First-principles data

- PdAg2Sn4 in C2/m, #12: GGA-PBEsol (remark: without LO-TO splitting) top optical phonon 187 cm⁻¹
- KAg2TlSe2 in P-3m1, #164: r²SCAN (remark: without LO-TO splitting) top optical phonon 151 cm⁻¹
- ordered Ta2.5Nb2.5Mn in Pmm2, #25, Pmm2 order with 52% unlike pairs: MACE-MPA-0 (machine-learned potential) (remark: without LO-TO splitting) top optical phonon 228 cm⁻¹
- SrZn2O3 in Immm, #71: GGA-PBEsol (remark: without LO-TO splitting) top optical phonon 580 cm⁻¹
- NbMoCo4 in F-43m, #216: MACE-MPA-0 (machine-learned potential) (remark: without LO-TO splitting) top optical phonon 292 cm⁻¹
- SnSi5 in Fmm2: MACE-MPA-0 (machine-learned potential) (remark: without LO-TO splitting) top optical phonon 393 cm⁻¹
- Zn2GaSn in Pmma, #51: GGA-PBEsol (remark: without LO-TO splitting) top optical phonon 160 cm⁻¹
- Lu2CS in R-3m, #166: PET-MAD-S 1.6 (machine-learned potential) (remark: without LO-TO splitting) top optical phonon 487 cm⁻¹